{"formula": "tetragonal FeKSe₂", "sg": "I4̄2d, no. 122", "xc": "r²SCAN+rVV10", "formation enthalpy [eV per atom]": -0.83}